First-principles data

[PBEsol+DMFT] FeCo₄Ni₇ [P1̄, #2], (001)-oriented surface, thickness t = 6.0 Å: highest long-lived on-site d-electron moment in the paramagnetic (PM) phase = 2.476 μ_B, largest unscreened (instantaneous) d-shell local moment = 2.716 μ_B
[MACE-MPA-0 (machine-learned potential)] CoPdGe₂Si₂ [R3m, #160]: enthalpy of formation = -0.22 eV/atom
[PBEsol+SOC] chalcopyrite copper gallium sulfide, iron at the copper position, sublattice concentration 1/8: cell spin magnetic moment = 2.998 μ_B, largest local spin magnetic moment μ_spin = 2.594 μ_B, magnitude of the largest atomic orbital magnetic moment = 0.108 μ_B
[v2-sregTM] TaNb₂Mo₂Si₁₀ [Fmmm, #69], (010)-oriented surface, thickness t = 8.0 Å: near-Fermi-level density of states (DOS, window half-width ≈ 0.2 eV) = 0.426 states/eV per atom